monoclinic MoSSe (Cm, #8)
functional: r²SCAN+D3(BJ)
unit-cell parameter a: 12.80 Å
lattice parameter b: 3.239 Å
c-axis lattice parameter: 5.595 Å
theoretical density: 5.971 g/cc
mean nearest-neighbour (NN) spacing: 2.439 Å
interaxial angle β in the conventional cell: 97.07 °